Simulation summary

[DFT-r2SCAN] Sc3Zn2Ga (P4/mmm), neutral Sc antisite on the Zn site (ScZn), 24-atom cell: DOS near E_F (about ±0.4 eV) = 0.877 states/eV per atom
[rVV10] Hf2ZrTiSe8 (P1), Sb substituting for Se (site 4 of 8), 1 in 16 (remark: doubtful: it relaxed to a cell whose proportions differ from the given one's by over 8%): DOS near E_F (about ±0.4 eV) = 0.329 states/eV per atom